Calculated properties

## V5O9 in P1
r2SCAN+U results
first-neighbor distance r(V–O): 1.71 Å

## Cs2Pb(NO3)2Cl2 in I41/amd, positive charge carriers (holes)
r2SCAN with spin–orbit coupling results
S at carrier concentration 1e+18 cm⁻³ and T = 900 K: 568 μV/K
S at carrier concentration 1e+19 cm⁻³ and T = 900 K: 370 μV/K
S at carrier concentration 1e+20 cm⁻³ and T = 900 K: 174 μV/K
S at carrier concentration 1e+21 cm⁻³ and T = 900 K: 29 μV/K

## SrAg2SiSe4 in I222
r2SCAN+rVV10 results
volume per atom: 24.6 A^3/atom

## Ti2Sn3O10 in Cmm2
r²SCAN results
volume per atom: 11.4 A^3/atom